compound, space group, case, functional, remark, result, experiment
Rh₅La, P6/mmm, -, vdW-DF2, -, density of states within about 0.2 eV of the Fermi energy 1.432 states/eV per atom, -
PtSi, P6₃/mmc, -, revPBE, doubtful: it includes the strain energy of another functional's geometry, relative total energy (Pnma phase taken as zero) 90.13 meV per atom, -
ZnO, P4₂/mnm, -, PET-MAD-S 1.6 (machine-learned potential), -, bulk modulus 138 GPa, "ZnO (hexagonal, P63mc): bulk modulus 143 GPa (polycrystal, 293 K)"
BaHf3O6, P4/mmm, on the lattice of BaTi3O6, PBE, -, density of states within about 0.2 eV of the Fermi energy 0.457 states/eV per atom, -
AlNi₁₂Pt₃, P4/mmm, -, PBE, -, "calculated k-mesh bandgap (can be wider than the actual bandgap, values under 0.1 eV given as 0) 0.00 eV", -
Ni8GeSi7, Pm, -1.5% biaxial strain in the (100) plane, LDA, -, density of states within about 0.4 eV of the Fermi energy 0.270 states/eV per atom, -
InScS₂Te, Imm2, -, HSE06, -, calculated minimum direct energy gap 2.454 eV, -
Si₂CGe, Cm, -, PET-MAD-S 1.6 (machine-learned potential), -, average volume per atom 14.8 Å³ per atom, -
Ag3Ga, Pm-3m, -, r2SCAN, -, density of states within about 0.2 eV of the Fermi energy 0.300 states/eV per atom; average band velocity magnitude at E_F 12.00 10⁵ m/s, -
SnZrHfSe₆, -, "ultrathin sheet, using the HfZrTiSe₆ cell parameters", HSE06, -, calculated band gap 0.69 eV, -
H₂TeO₄, P2₁2₁2₁, biaxially strained by -2.25% in the (001) plane, SCAN, -, calculated minimum direct energy gap 2.334 eV, -
RuCoB, Fmmm, -, PET-OMat-S (machine-learned potential), -, average volume per atom 10.1 Å³ per atom, -
CuPt-ordered Ga2PAs, R3m, +3% uniaxial strain along [0001], PBEsol, -, "energy difference ΔE with respect to the unstrained lattice 8.363 meV per atom; σ (uniaxial, tension positive) 4.097 GPa", -
Hf₂PbBaO₆, Pmm2, -, LDA, -, E_form -3.44 eV atom⁻¹, -
TiZrHf₂N₄, Cmmm, -, PBE, -, average volume per atom 11.2 Å³ per atom, -
Hf2ZrNb2N5, I4mm, +1.6% biaxial strain in the (100) plane, PBE, -, density of states within about 0.2 eV of the Fermi energy 0.366 states/eV per atom; mean biaxial stress (tension positive) 7.738 GPa, -